r2SCAN+rVV10 with HSE06 band edges predicts that Zr on Tm's site in CsTmZnTe3 (Cmcm) (in the growth that favours it most) has a formation energy at the VBM for charge state +1 of -0.75 eV, a formation energy at the VBM for charge state 0 of 0.39 eV and a formation energy at the VBM for charge state -1 of 2.24 eV.
r2SCAN with HSE06 band edges gives the point defect $\mathrm{N_{O}}$ in Hf$_{3}$TiO$_{8}$ (P$\bar{1}$) (2i site at (0.04, 0.03, 0.62), under the growth conditions most favorable for the defect) (remark: further charges may be stable) a formation energy for E$_{F}$ in the middle of the band gap of 1.87 eV.
r2SCAN meta-GGA predicts that V$_{7}$O$_{13}$ (P$\bar{1}$) has a magnetization of 0.53 T and a spin polarisation P(E$_{F}$) of 100 %.
r2SCAN with HSE06 band edges gives the point defect $\mathrm{Al_{Sn}}$ in Ag$_{2}$ZnSnS$_{4}$ (I$\bar{4}$2m) a (0/-1) level relative to the valence band maximum of 0.10 eV and a (0/-1) level's depth below the conduction band minimum of 1.24 eV.